First-principles data

Task: estimate the r2SCAN result for rhombohedral barium monoferrite (BaFe2O4) in No. 166.
Answer: B_0 62 GPa

Q: What does r2SCAN give for cubic Ga2Nb4C in No. 227?
A: The B_0 is 205 GPa.

Task: estimate the r2SCAN+rVV10 result for trigonal Nb3FeCo2Te6 in No. 157.
Answer: B_0 47 GPa

Q: What does r2SCAN give for hexagonal AlFeB4 in No. 191?
A: The B_0 is 201 GPa.

Q: What does r2SCAN give for Ca2NiN2 in I4/mmm?
A: The B_0 is 93 GPa.

When Mn3O4 (Pbcm) is measured, the bulk modulus is 166.6 GPa (high-pressure marokite type, powder, isothermal, zero-pressure value from 10-39 GPa data, derivative assumed 4, static compression).
Q: What does r2SCAN+U give for marokite-type trimanganese tetraoxide?
A: The B_0 is 159 GPa.

Q: What does r2SCAN give for tetragonal GaMn4Ti3H in No. 123?
A: The B_0 is 82 GPa.

Task: estimate the r2SCAN result for orthorhombic NbTa2C3 in No. 71.
Answer: B_0 330 GPa

Experimentally, P2O5 (amorphous) has a bulk modulus of 24.8 GPa (293 K).
Q: What does r2SCAN+rVV10 give for monoclinic diphosphorus pentoxide (P2O5) in No. 11?
A: The B_0 is 34 GPa.

Q: What does r2SCAN give for tetragonal GaZn2CuNi3Ta in No. 129?
A: The B_0 is 173 GPa.

Task: estimate the r2SCAN+rVV10 result for monoclinic Ag3F8 in No. 14.
Answer: B_0 37 GPa

Task: estimate the r2SCAN result for monoclinic MnLaSiO5 in No. 15.
Answer: B_0 144 GPa

Q: What does r2SCAN give for monoclinic MoDy2O5 in No. 10?
A: The B_0 is 167 GPa.

Q: What does r2SCAN+U give for tetragonal MoCu2O5 in No. 88?
A: The B_0 is 103 GPa.

Q: What does r2SCAN give for orthorhombic antimony trifluoride (SbF3) in No. 40?
A: The B_0 is 18 GPa.

Task: estimate the r2SCAN+rVV10 result for MnAlSiPS3 in P3m1.
Answer: B_0 45 GPa